Computed values

With PBEsol, we obtain for Ca<sub>3</sub>ZnV<sub>2</sub>O<sub>8</sub> (R-3m, rhombohedral) a cell volume per atom of 12.4 Å³/atom.